Simulation summary

r2SCAN gives Y2Au4In3 in P-3m1 a calculated band gap E$_g$ of 0.00 eV.
r²SCAN+U+rVV10 gives CsTl2MnBr8 in P2/m a calculated band gap E$_g$ of 0.00 eV.
HSE06 gives Cs$_2$Li$_4$BiAs in Pmm2 a calculated band gap E$_g$ of 0.93 eV.
HSE06 predicts that BaAgBSe$_3$ in C2/m has a calculated band gap E$_g$ of 1.80 eV.
HSE06 predicts that AmSn$_3$I$_8$ in P3m1 has a calculated band gap E$_g$ of 1.36 eV.
HSE06 predicts that ordered Cs$_{0.5}$K$_{0.5}$GaCl$_4$ in R-3 has a calculated band gap E$_g$ of 6.23 eV.
r2SCAN gives Ni$_6$Sn$_2$P in P-62m a calculated band gap E$_g$ of 0.00 eV.
HSE06 gives Na3FePd2O6 in P-1 a calculated band gap E$_g$ of 2.13 eV.